{"formula": "SrMgSn", "sg": "Pnma", "case": "(001) surface, 17.5 Å film", "xc": "DFT-r2SCAN", "specific surface energy [J/m²]": 0.7}
{"formula": "anti-CdI2-type OTi2", "sg": "P-3m1", "case": "Au at the Ti position (Au_Ti), 12.5% Au doping", "xc": "DFT-PBEsol", "DOS near EF (about ±0.4 eV) [states/eV per atom]": 0.620}